We ran r2SCAN+U on cerium yttrium chloride (CeYCl$_5$) [P2$_1$/m, #11] and found that its effective electron mass in the b direction is 5.7 m₀. When C12H26Cl2N2O4Pd [P-1] is calculated with r2SCAN+rVV10, the m$_e$* at 2° from [1−10] is 5.0 m₀ and the m$_e$* at 12° from [110] is 20 m₀. We ran r2SCAN meta-GGA on FO$_3$SeYb [P2$_1$/c, #14] and found that its electron effective mass along a is 28 m₀. When PrLi2K5F10 [Pnma] is calculated with r2SCAN meta-GGA, the electron effective mass along a is 0.56 m₀, the electron effective mass along the c axis is 0.61 m₀ and the effective electron mass in the b direction is 0.61 m₀. We ran r2SCAN+rVV10 on C$_8$H$_{12}$CdN$_8$O$_4$ [P2$_1$/c, #14] and found that its electron effective mass m$_e$* at 2° from a is 1.8 m₀, its electron effective mass at 2° from the normal to the ab plane is 7.2 m₀ and its effective electron mass in the b direction is 22 m₀. We ran r2SCAN+rVV10 on C$_8$H$_6$Br$_4$ [P-1, #2] and found that its m$_e$* at 5° from b is 1.4 m₀ and its CB effective mass m$_e$* at 7° from the a* direction is 5.9 m₀. We ran r2SCAN+rVV10 on barium silver iodide (BaAgI$_3$) [C2/m, #12] and found that its m$_e$* at 23° from c is 0.56 m₀ and its electron effective mass perpendicular to that direction is 0.48 m₀. When TlCoMnCl6 [P1] is calculated with r2SCAN+U+rVV10, the m$_e$* at 4° from [111] is 0.87 m₀, the m$_e$* at 15° from [1−10] is 5.4 m₀ and the m$_e$* at 16° from [11−1] is 8.2 m₀. When rubidium yttrium protactinium selenide (Rb$_2$Y$_2$PaSe$_6$) [C2/m, #12] is calculated with r2SCAN+rVV10, the electron effective mass along a is 1.8 m₀, the effective electron mass in the b direction is 2.0 m₀ and the effective electron mass along c* is 3.0 m₀. When CsPbMgCl6 [P312] is calculated with r2SCAN+rVV10, the electron effective mass in the ab plane is 2.2 m₀. We ran r2SCAN meta-GGA on Cs$_3$LuO$_6$Sb$_2$ [P-3m1, #164] and found that its electron effective mass in the ab plane is 1.2 m₀ and its electron effective mass along the c axis is 2.0 m₀. We ran r2SCAN meta-GGA on Ca$_2$HoO$_6$Sb [R3, #146] and found that its electron effective mass in the ab plane is 0.49 m₀ and its electron effective mass along the c axis is 0.46 m₀. When strontium chromium vanadium oxide (SrCrVO$_5$) [C2/c, #15] is calculated with r2SCAN+U, the effective electron mass in the b direction is 1.3 m₀, the electron effective mass at 10° from the normal to the ab plane is 2.4 m₀ and the electron effective mass m$_e$* at 10° from a is 3.2 m₀. When HNbS$_2$ [R3m, #160] is calculated with r2SCAN+rVV10, the electron effective mass in the ab plane is 0.79 m₀ and the electron effective mass along the c axis is 0.77 m₀. When hafnium vanadium bromide (HfVBr$_6$) [P-31m, #162] is calculated with r2SCAN+U+rVV10, the electron effective mass in the ab plane is 9.7 m₀ and the electron effective mass along the c axis is 0.65 m₀. We ran r2SCAN+rVV10 on At$_2$OPa [R3m, #160] and found that its electron effective mass in the ab plane is 0.30 m₀.